{"compound": "amorphous HfMgO3 on GaN", "method": "r2SCAN with hybrid band edges", "remark": "a learned potential made the glass; this method failed a lab check: barrier for electrons", "conduction-band offset ΔEc (insulator relative to the semiconductor) [eV]": 1.75}
{"compound": "Fm-3m Cu(110) on Pm-3m BaSnO3(110), fit 2", "method": "r2SCAN+rVV10 with HSE06 band edges", "remark": "this method failed a lab check: a barrier's change between two metals on one substrate", "electron Schottky barrier [eV]": -0.324, "hole Schottky barrier [eV]": 2.91}
{"compound": "Ir(001) on TiO2(101) (anatase structure)", "method": "r2SCAN+rVV10 with HSE06 band edges", "electron Schottky barrier [eV]": 0.443}
{"compound": "Pm-3m HoRh(111) on C2/m CuNbO3(021)", "method": "r2SCAN+rVV10 with HSE06 band edges", "remark": "this method failed a lab check: a barrier's change between two metals on one substrate; 4f levels left out", "electron Schottky barrier [eV]": 0.318, "hole Schottky barrier [eV]": 1.92}